Computed values

Compound  Symmetry  Case  Functional  Remark  Result
bare β-Si3N4(10-10)  -  etch step *NH + HF(g) → F (on 1 Si) + *NH-H (HF splitting its H-F bond; once the site has reacted with 1 HF), 1.32 nm² cell  r²SCAN+rVV10  the surface is metastable, as it has a lower form; charges from the smooth valence density  Σq_Bader (gas-derived atoms, TS) -0.07 e; Σq_Bader (gas-derived atoms, products adsorbed) -0.35 e
the reaction MoO2F2* + H* → MoO2F* + HF* on Mo(110)  -  -  RPBE//rev-vdW-DF2  this method puts whole depositions too far uphill  ΔE of reaction with adsorbates at infinite separation 1.30 eV
reaction tmeda* → CH3N(CH3)CH2CHN(CH3)CH3* + H* on Al/Ni-terminated NiAl(110)  -  tmeda: tetramethylethylenediamine  harmonic transition-state theory on RPBE//rev-vdW-DF2  the reactant is unbound in this method, so this means little  log10 of the rate constant of the forward reaction in s⁻¹ at 200 °C 0.5; log10 of the rate constant of the forward reaction in s⁻¹ at 300 °C 2.7; log10 of the rate constant of the forward reaction in s⁻¹ at 400 °C 4.3
tetragonal (P42/nmc) ZrO2 with La on 6.25% of the cation sites and compensating vacancies on 1.56% of the O sites  -  clamped to the polar phase's (111) plane at -2% biaxial strain, in its own lowest orientation, one quasi-random Zr30La2O63 cell  LDA  the same calculation in r2SCAN+rVV10 missed its lab check; functionals disagree widely  mean static k value at fixed strain 78.7; clamped static out-of-plane κ for a fourfold axis about 55° to the film normal 102.0; smallest principal static relative permittivity, strain-clamped 29.0; middle principal static relative permittivity at fixed strain 72.9; largest principal static ε$_{r}$ at constant strain 134.1
ZrCl$_{4}$ on AlN(0001), top Al atoms three-quarters NH$_{2}$-terminated and one-quarter NH$_{3}$-terminated  -  undissociated, 1.00 molecules/nm²  HSE06-D3//r²SCAN+rVV10  not checked against measurements; the slab has an unscreened polarization field  ΔE$_{ads}$ (negative means binding) -2.01 eV
gaseous CaI  -  name: calcium monoiodide  ωB97M-V//ωB97X-D3(BJ)  -  Ca 4s AO contribution to the excess-electron MO (optimized anion) 85 %; I 5p AO contribution to the excess-electron MO (optimized anion) 4 %; excess-electron orbital weight outside the occupied free-atom shells (relaxed anion) 9 %; r$_{rms}$ (added-electron orbital, anion at its optimized geometry) 2.8 Å
(41$\bar{5}$4) twin grain boundary in WC-structure MoP  -  -  RPBE  not checked against measurements  work of separation, W$_{sep}$ 2.19 J/m^2
V_O in amorphous In-Ga-Zn-O (In:Ga:Zn = 10:1:1 at. ratio)  -  mean over samples  HISS + transition-state theory with r²SCAN prefactors  a learned potential made the glass; not checked against measurements  log10(D [cm²/s]) (q = +2, T = 100 °C) -20.4; log10(D [cm²/s]) (q = +2, T = 200 °C) -16.3; log10(D [cm²/s]) (q = +2, T = 300 °C) -13.8; log10(D [cm²/s]) (q = +2, T = 400 °C) -12.0
4-layer stack of BN in Ab Bc Ca Ab stacking  -  stacking order: bottom → top, anions: uppercase  rev-vdW-DF2  not checked against measurements  valence band maximum with respect to the top-surface vacuum level -5.622 eV; conduction band minimum relative to the top vacuum level -1.593 eV
Ti adatom on CsCl-type IrAl(110), one per surface cell  -  slab supercell with a 101 Å² surface area per side  PBEsol with spin–orbit coupling + Boltzmann transport  the same calculation in r2SCAN missed its lab check on pure metals; a wider cell would probably scatter more  non-specularity 1 − p of electron scattering (0 if specular) 0.339; excess resistivity × film thickness per surface, thick-film limit, mean over current directions 14.72 μΩ cm nm; dρ/d(1/t) per surface in the thick-film limit, J ∥ [001] 11.52 μΩ cm nm; dρ/d(1/t) per surface in the thick-film limit, J ∥ [1$\bar{1}$0] 17.82 μΩ cm nm; σ$_{diff}$ per defect 14.9 Å²; defect-induced increase in the resistivity-thickness product, scaled to a defect density of 1 nm⁻² 6.45 μΩ cm nm
Si$_{4}$O$_{5}$N$_{2}$ glass  -  one HF molecule, lowest-energy interstitial site of one cell, centre 2.47 Å from the nearest pristine host atom, shortest contact with the host H···O 1.61 Å  rev-vdW-DF2 on r²SCAN+rVV10 geometries  not checked against measurements; a learned potential made the glass; for the intact gas, which may also react with the glass  ΔE$_{sol}$ (free gas → dissolved state, negative if exothermic) -0.43 eV
gaseous CrBr3  -  name: chromium tribromide  ωB97M-V//ωB97X-D3(BJ)  not checked against measurements  electron affinity at the fixed neutral geometry 3.41 eV; adiabatic electron affinity (EA_a) 4.05 eV; vertical detachment energy of the anion 4.57 eV
the gas-phase dissociative ionization e⁻ + SbHF2 → SbHF + F⁺ + 2 e⁻  -  -  ωB97M-V//ωB97X-D3(BJ)  not checked against measurements  thermochemical threshold at 0 K 22.04 eV
Ni2Si  Pnma  Si on Ni's site paired with one Ni vacancy  r²SCAN + transition-state theory with r²SCAN vibrations  this method missed its lab check on diffusion in compounds  log10 of the defect diffusion coefficient along the b axis in cm²/s at 300 °C -14.0
isolated system of one neutral germanium atom and one neutral yttrium atom  -  lowest electronic state found, relative to the separated-atom limit  scalar-relativistic r²SCAN  not checked against measurements  energy relative to the separated atoms at R = 0.7 Å 605.5 eV; energy relative to the separated atoms at R = 0.8 Å 361.7 eV; energy relative to the separated atoms at R = 0.9 Å 228.3 eV; energy relative to the separated atoms at R = 1 Å 148.7 eV; energy relative to the separated atoms at R = 1.1 Å 98.11 eV; energy relative to the separated atoms at R = 1.2 Å 64.85 eV
CH$_{3}$C(O)CO on the (111) surface of copper  -  -  optB88-vdW//rev-vdW-DF2  the same calculation in rev-vdW-DF2 missed its lab check  formation energy referenced to gas-phase CH$_{4}$, H$_{2}$O and H$_{2}$ 4.44 eV